{"formula": "BaAu2SiS3Se", "sg": "P1", "case": "ordered, space group P1, 40% unlike pairs", "xc": "BEEF-vdW", "remark": "doubtful: it includes the strain energy of another functional's geometry", "formation energy [eV per atom]": -0.89}
{"formula": "ordered Cd0.8Zn0.2Se", "sg": "I-4", "case": "biaxially strained by -3.6% in the (001) plane", "xc": "HSE06", "electron effective mass [electron masses]": 0.11}
{"formula": "Nb2MoWS8", "sg": "Pmm2", "xc": "PBEsol+DMFT", "largest lasting moment of a d shell in the paramagnet [μB]": 0.140, "largest instantaneous moment of a d shell [μB]": 1.745, "mass enhancement of the quasiparticles": 1.083}
{"formula": "Ta4NbGa3", "sg": "I4/mmm", "xc": "SG4", "density of states within about 0.2 eV of the Fermi level [states/eV per atom]": 0.484}
{"formula": "Cd2Zn2Se3Te", "sg": "C2", "case": "+1% biaxial strain in the (001) plane, other dimensions held", "xc": "HSE06", "electron effective mass [electron masses]": 0.11}
{"formula": "BaPtCdGa2", "sg": "I-4m2", "xc": "r2SCAN", "lattice constant a [Å]": 4.602, "density [g/cm³]": 8.407, "mean distance to the nearest neighbour [Å]": 2.829, "shortest distance from Ba to its first shell of neighbours [Å]": 3.548, "longest distance from Ba to its first shell of neighbours [Å]": 3.566}
{"formula": "C14H24Ge2", "sg": "C2/m", "xc": "HSE06+D3", "computed band gap [eV]": 5.73}
{"formula": "Mg6Te5Se", "sg": "C2/m", "case": "-1.2% [010] uniaxial strain", "xc": "HSE06", "lattice constant a [Å]": 7.187, "lattice constant b [Å]": 12.27, "lattice constant c [Å]": 7.179, "density [g/cm³]": 4.801, "mean distance to the nearest neighbour [Å]": 2.845, "shortest distance from Mg to its first shell of neighbours [Å]": 2.790}
{"formula": "ordered RbTe0.75Se0.25", "sg": "Pm", "case": "biaxially strained by +3% in the (001) plane", "xc": "HSE06", "computed smallest direct gap [eV]": 1.905, "hole mass (harmonic mean over directions) [m_e]": 0.733, "energy relative to the unstrained cell [meV/atom]": 3.628, "mean in-plane stress, positive in tension [GPa]": 0.472}
{"formula": "Ta2Ir3Co3", "sg": "Pm", "xc": "PBEsol", "formation energy [eV per atom]": -0.47}
{"formula": "CaCoNiGe2", "sg": "I-4m2", "xc": "r2SCAN", "longitudinal speed of sound in a polycrystal [km/s]": 5.279, "transverse speed of sound in a polycrystal [km/s]": 3.039, "elastic Debye temperature [K]": 396.1}
{"formula": "β-BeO", "case": "biaxially strained by -0.5% in the (001) plane", "xc": "PET-OMAD-S+D3(BJ) (machine-learned potential)", "remark": "without LO-TO splitting", "highest zone-center phonon [cm⁻¹]": 976, "measured": "unstrained BeO (bromellite, P63mc): highest zone-centre phonon 1097 cm⁻¹ (Raman)"}